Calculated properties

Formula	Case	Method	Remark	Zn 2p3/2 binding energy shift relative to the substrate peak [eV]
hydroxylated wurtzite ZnO(0001), with 5.6 bridging OH per nm²	surface Zn atom (bonded to 4 O; 1.3 Å below the adsorbate-free surface's top heavy atom; one of 2 alike) beside intact adsorbed NH3, coverage 0.92 per nm²	HSE06 ΔSCF on r²SCAN+rVV10 geometries	the slab has an unscreened polarization field; the slab's own field lowers the top's lines by roughly 0.2 eV against the substrate's; a bond of the surface opens	0.47